First-principles data

With DD-PBE0 on HSE06 geometries, we obtain for Mn incorporated on the Zr sublattice (Mn_Zr) in monoclinic zirconium dioxide (charge +2, spin 1/2, about C1 symmetry, nucleus: O with 3 Zr at 2.06 to 2.14 Å, 5.3 Å from the atom with the most spin) (remark: the ground state is unsure; may be spin-contaminated) an isotropic ¹⁷O hyperfine coupling a of 9.71 MHz, an axial ¹⁷O hyperfine coupling b (A∥ = a + 2b) of 12.7 MHz, a quadrupole coupling eQVzz/h of ¹⁷O of -0.69 MHz and a net spin on the atom (in its Voronoi cell) of -0.076 electrons.
Calculations on an Al–vacancy defect pair (Al_Ge–V_O) in rutile germania (charge 0, spin 1/2, about C2v symmetry, nucleus: O with 3 Ge at 1.88 to 1.91 Å, 3.28 Å from the atom with the most spin, mean of 4 alike) with r²SCAN on HSE06 geometries (remark: this charge is never the stable one; in a test radical the isotropic part was over 25% off the all-electron value) yield an isotropic ¹⁷O hyperfine coupling a of -6.90 MHz and an axial ¹⁷O hyperfine coupling b (A∥ = a + 2b) of -1.36 MHz.
With PBEsol on HSE06 geometries, we obtain for a F–Ge defect pair (F_O–Ge_Y) in cubic yttria (charge -1, spin 1/2, on the Y site with 6 O at a mean 2.28 Å, about C1 symmetry, nucleus: O with 1 Ge at 1.89 Å and 3 Y at 2.25 to 2.40 Å, 1.89 Å from the atom with the most spin) an isotropic ¹⁷O hyperfine coupling a of 0.20 MHz, an axial ¹⁷O hyperfine coupling b (A∥ = a + 2b) of -6.30 MHz, a quadrupole coupling eQVzz/h of ¹⁷O of -2.71 MHz and a net spin on the atom (in its Voronoi cell) of 0.050 electrons.
With HSE06 hybrid DFT, we obtain for an As–Sn defect pair (As_Si–Sn_Si) in alpha-quartz silicon dioxide [P3221] (charge 0, spin 1/2, about C1 symmetry, nucleus: O with 1 Si at 1.63 Å and 1 As at 1.75 Å, 1.75 Å from the atom with the most spin) (remark: this charge is never the stable one) an isotropic ¹⁷O hyperfine coupling a of -37.8 MHz, an axial ¹⁷O hyperfine coupling b (A∥ = a + 2b) of -9.69 MHz, a quadrupole coupling eQVzz/h of ¹⁷O of -7.46 MHz, a field-gradient asymmetry η of 0.33, a net spin on the atom (in its Voronoi cell) of 0.053 electrons and a net s spin on the atom (in its PAW sphere) of 0.004 electrons.
With r²SCAN on HSE06 geometries, we obtain for a La–O defect pair (La_Al–O_i) in alpha-aluminum oxide (charge +2, spin 1, about C1 symmetry, nucleus: O with 1 O at 1.32 Å, 2 Al at 1.88 to 2.11 Å and 1 La at 2.60 Å, 5.15 Å from the atom with the most spin) (remark: in a test radical the isotropic part was over 25% off the all-electron value) an isotropic ¹⁷O hyperfine coupling a of -17.7 MHz and an axial ¹⁷O hyperfine coupling b (A∥ = a + 2b) of -24.6 MHz.
Calculations on a Ti–N defect pair (Ti_Hf–N_i) in monoclinic hafnia [P21/c] (charge +2, spin 1/2, about C1 symmetry, nucleus: O with 1 N at 1.36 Å, 1 Ti at 2.22 Å and 2 Hf at 2.29 to 2.40 Å, 1.36 Å from the atom with the most spin) with HSE06 hybrid DFT yield an isotropic ¹⁷O hyperfine coupling a of -14.8 MHz, an axial ¹⁷O hyperfine coupling b (A∥ = a + 2b) of -22.3 MHz, a quadrupole coupling eQVzz/h of ¹⁷O of -11.6 MHz, a field-gradient asymmetry η of 0.40, a net spin on the atom (in its Voronoi cell) of 0.115 electrons and a net s spin on the atom (in its PAW sphere) of 0.002 electrons.
Calculations on Au incorporated on the Ti sublattice (Au_Ti) in antiferrodistortive STO (charge 0, spin 1/2, about C1 symmetry, nucleus: O with 1 Au at 1.98 Å, 1 Ti at 2.00 Å and 3 Sr at 2.59 to 2.84 Å, 1.98 Å from the atom with the most spin, mean of 2 alike) with DD-PBE0 on HSE06 geometries (remark: this charge is never the stable one; some of the distortion may be the host's own) yield an isotropic ¹⁷O hyperfine coupling a of -12.0 MHz, an axial ¹⁷O hyperfine coupling b (A∥ = a + 2b) of -4.85 MHz, a quadrupole coupling eQVzz/h of ¹⁷O of -8.86 MHz and a net spin on the atom (in its Voronoi cell) of 0.025 electrons.
Calculations on a La–P defect pair (La_Hf–P_Si) in zircon-type hafnium orthosilicate (charge -1, spin 1/2, about C1 symmetry, nucleus: O with 1 P at 1.68 Å and 2 Hf at 2.11 to 2.18 Å, 1.68 Å from the atom with the most spin) with PBEsol on HSE06 geometries (remark: this charge is never the stable one) yield an isotropic ¹⁷O hyperfine coupling a of -118 MHz, an axial ¹⁷O hyperfine coupling b (A∥ = a + 2b) of -22.5 MHz, a quadrupole coupling eQVzz/h of ¹⁷O of -4.09 MHz and a net spin on the atom (in its Voronoi cell) of 0.150 electrons.
Calculations on Cd incorporated on the Mg sublattice (Cd_Mg) in MgO (magnesia) [Fm-3m] (charge +1, spin 1/2, about D2h symmetry, nucleus: O with 6 Mg at 2.09 to 2.12 Å, 2.94 Å from the atom with the most spin, mean of 4 alike) with HSE06 hybrid DFT yield an isotropic ¹⁷O hyperfine coupling a of -0.64 MHz, an axial ¹⁷O hyperfine coupling b (A∥ = a + 2b) of -1.69 MHz, a quadrupole coupling eQVzz/h of ¹⁷O of 0.16 MHz, a field-gradient asymmetry η of 0.89, a net spin on the atom (in its Voronoi cell) of 0.009 electrons and a net p spin on the atom (in its PAW sphere) of 0.008 electrons.
Calculations on Cl on O's site next to Li on Ga's site in β-Ga2O3 [C2/m] (charge +1, spin 1, on the Ga site with 4 O at a mean 1.84 Å and the O site with 3 Ga at a mean 1.91 Å, about Cs symmetry, nucleus: O with 3 Ga at 1.86 to 2.04 Å, 2.4 Å from the atom with the most spin, mean of 2 alike) with r²SCAN on HSE06 geometries (remark: in a test radical the isotropic part was over 25% off the all-electron value) yield an isotropic ¹⁷O hyperfine coupling a of -25.6 MHz and an axial ¹⁷O hyperfine coupling b (A∥ = a + 2b) of -17.6 MHz.
Calculations on an Y–Y defect pair (Y_Zr–Y_Zr) in HfZrO4 (HZO) [Pc] (polar orthorhombic phase, Hf and Zr in alternate (001) planes, charge -1, spin 1/2, about C1 symmetry, nucleus: O with 2 Hf at 2.09 to 2.12 Å and 1 Zr at 2.22 Å, 2.71 Å from the atom with the most spin) with r²SCAN on HSE06 geometries (remark: this charge is never the stable one; in a test radical the isotropic part was over 25% off the all-electron value) yield an isotropic ¹⁷O hyperfine coupling a of -12.2 MHz and an axial ¹⁷O hyperfine coupling b (A∥ = a + 2b) of -12.0 MHz.
With PBEsol on HSE06 geometries, we obtain for Sn on Ga's site next to Zn on Ga's site in InGaZnO4 [P2/m] (Ga and Zn ordered in rows, charge +1, spin 1/2, about C1 symmetry, nucleus: O with 1 Ga at 1.94 Å and 2 Zn at 2.06 to 2.11 Å, with the most spin) an isotropic ¹⁷O hyperfine coupling a of -19.2 MHz, an axial ¹⁷O hyperfine coupling b (A∥ = a + 2b) of -59.3 MHz, a quadrupole coupling eQVzz/h of ¹⁷O of -3.41 MHz and a net spin on the atom (in its Voronoi cell) of 0.397 electrons.
With PBEsol on HSE06 geometries, we obtain for a Ge–Si defect pair (Ge_La–Si_La) in hexagonal lanthana [P-3m1] (charge -1, spin 1/2, about C1 symmetry, nucleus: O with 3 La at 2.24 to 2.32 Å, 3.15 Å from the atom with the most spin) (remark: this charge is never the stable one) an isotropic ¹⁷O hyperfine coupling a of -10.4 MHz, an axial ¹⁷O hyperfine coupling b (A∥ = a + 2b) of -2.11 MHz, a quadrupole coupling eQVzz/h of ¹⁷O of 1.08 MHz and a net spin on the atom (in its Voronoi cell) of 0.024 electrons.
With HSE06 hybrid DFT, we obtain for a Ga–Ga defect pair (Ga_Sn–Ga_Sn) in rutile stannic oxide [P42/mnm] (charge -1, spin 1/2, about Cs symmetry, nucleus: O with 2 Ga at 2.17 Å and 1 Sn at 2.18 Å, with the most spin) an isotropic ¹⁷O hyperfine coupling a of -51.6 MHz, an axial ¹⁷O hyperfine coupling b (A∥ = a + 2b) of -134 MHz, a quadrupole coupling eQVzz/h of ¹⁷O of -13.8 MHz, a field-gradient asymmetry η of 0.13, a net spin on the atom (in its Voronoi cell) of 0.927 electrons and a net s spin on the atom (in its PAW sphere) of 0.013 electrons.
With PBEsol on HSE06 geometries, we obtain for N on O's site next to Na on Zn's site in wurtzite ZnO [P63mc] (charge -1, spin 1/2, about C3v symmetry, nucleus: O with 4 Zn at 1.96 to 2.01 Å, 3.01 Å from the atom with the most spin, mean of 3 alike) an isotropic ¹⁷O hyperfine coupling a of -12.1 MHz, an axial ¹⁷O hyperfine coupling b (A∥ = a + 2b) of -5.80 MHz, a quadrupole coupling eQVzz/h of ¹⁷O of 0.33 MHz and a net spin on the atom (in its Voronoi cell) of 0.034 electrons.
With r²SCAN on HSE06 geometries, we obtain for Al on Ti's site next to interstitial H in rutile TiO2 [P42/mnm] (charge +1, spin 1/2, about C1 symmetry, nucleus: O with 1 Al at 1.94 Å and 2 Ti at 2.14 to 2.16 Å, with the most spin) (remark: in a test radical the isotropic part was over 25% off the all-electron value) an isotropic ¹⁷O hyperfine coupling a of -96.9 MHz and an axial ¹⁷O hyperfine coupling b (A∥ = a + 2b) of -117 MHz.